| Formula | System | Functional | Remark | Result |
|---|---|---|---|---|
| pair of neutral Ne and Ni atoms in vacuum | lowest state found, E_int/Vnn, with Vnn the nuclear repulsion energy | scalar-relativistic r²SCAN | not checked against measurements | Coulomb screening factor for atoms 1.6 Å apart 0.000852; Coulomb screening factor for atoms 1.8 Å apart 0.000376; Coulomb screening factor for atoms 2 Å apart 0.000180; Coulomb screening factor for atoms 2.2 Å apart 9.46e-05; Coulomb screening factor for atoms 2.4 Å apart 5.2e-05; Coulomb screening factor for atoms 2.6 Å apart 2.75e-05 |
| an isolated pair of neutral Fe and Ba atoms | lowest electronic state found, the interaction energy over the bare nuclei's repulsion | scalar-relativistic r²SCAN | not checked against measurements | Coulomb screening factor for atoms 1.3 Å apart 0.00207; Coulomb screening factor for atoms 1.4 Å apart 0.00135; Coulomb screening factor for atoms 1.5 Å apart 0.000852; Coulomb screening factor for atoms 1.6 Å apart 0.000519; Coulomb screening factor for atoms 1.8 Å apart 0.000109; Coulomb screening factor for atoms 2 Å apart -4.48e-05 |
| pair of neutral P and Ag atoms in vacuum | lowest state found, E_int/Vnn, with Vnn the nuclear repulsion energy | scalar-relativistic r²SCAN | not checked against measurements | Coulomb screening factor for atoms 2 Å apart -0.000243; Coulomb screening factor for atoms 2.2 Å apart -0.000395 |
| an isolated pair of neutral Zr and Pt atoms | lowest electronic state found, the interaction energy over the bare nuclei's repulsion | scalar-relativistic r²SCAN | not checked against measurements | Coulomb screening factor for atoms 0.8 Å apart 0.0118; Coulomb screening factor for atoms 0.9 Å apart 0.00790; Coulomb screening factor for atoms 1 Å apart 0.00529 |
| pair of neutral Zn and W atoms in vacuum | lowest state found, E_int/Vnn, with Vnn the nuclear repulsion energy | scalar-relativistic r²SCAN | not checked against measurements | Coulomb screening factor for atoms 0.8 Å apart 0.0109; Coulomb screening factor for atoms 0.9 Å apart 0.00734 |
| pair of neutral H and Cu atoms in vacuum | lowest state found, E_int/Vnn, with Vnn the nuclear repulsion energy | scalar-relativistic r²SCAN | not checked against measurements | Coulomb screening factor for atoms 0.6 Å apart 0.0431; Coulomb screening factor for atoms 0.7 Å apart 0.0267; Coulomb screening factor for atoms 0.8 Å apart 0.0152; Coulomb screening factor for atoms 0.9 Å apart 0.00685; Coulomb screening factor for atoms 1 Å apart 0.000780; Coulomb screening factor for atoms 1.1 Å apart -0.00357 |
| isolated neutral Ag–Ag atom pair | lowest state found, E_int/Vnn, with Vnn the nuclear repulsion energy | scalar-relativistic r²SCAN | not checked against measurements | Coulomb screening factor for atoms 0.8 Å apart 0.0151; Coulomb screening factor for atoms 0.9 Å apart 0.0106; Coulomb screening factor for atoms 1 Å apart 0.00757; Coulomb screening factor for atoms 1.1 Å apart 0.00543; Coulomb screening factor for atoms 1.2 Å apart 0.00388; Coulomb screening factor for atoms 1.3 Å apart 0.00275 |
| an isolated pair of neutral Ti and Bi atoms | lowest electronic state found, the interaction energy over the bare nuclei's repulsion | scalar-relativistic r²SCAN | not checked against measurements; r2SCAN's free Ti atom has a configuration that isn't the lowest in CCSD(T); lacks spin-orbit coupling, which matters here | Coulomb screening factor for atoms 1.8 Å apart 0.000478; Coulomb screening factor for atoms 2 Å apart 0.000145; Coulomb screening factor for atoms 2.2 Å apart -4.23e-05; Coulomb screening factor for atoms 2.4 Å apart -0.000137 |